| crystal | space group | system | functional | remark | ¹³⁹La Fermi contact hyperfine coupling [MHz] | ¹³⁹La dipolar hyperfine term A$_{dip}$ (A∥ = A$_{iso}$ + 2A_dip) [MHz] |
|---|---|---|---|---|---|---|
| hexagonal La2O3 | P-3m1 | vacancy of La, charge 0, spin 1/2, about C1 symmetry, nucleus: La with 7 O at 2.27 to 2.93 Å, 4.74 Å from the atom with the most spin | DD-PBE0 on HSE06 geometries | a lower, rearranged state exists; the state is in doubt; the isotropic part lacks core polarization | 2.70 | 0.53 |